Simulation summary

PET-MAD-S 1.6 (machine-learned potential) gives ordered Hf₀.₅Zr₀.₅N in P6̄m2 (P6̄m2 site ordering, fraction of unlike pairs = 50%) a configurational energy relative to the ordered P6̄m2 structure containing 17% unlike pairs of -8.542 meV/atom.